Calculated properties

* Ta$_{2}$Nb$_{4}$C$_{3}$N$_{3}$ (P$\bar{3}$m1), oxygen at the nitrogen position (next to 6 Ta), 1 in 12: DFT-r2SCAN substitution energy -1.24 eV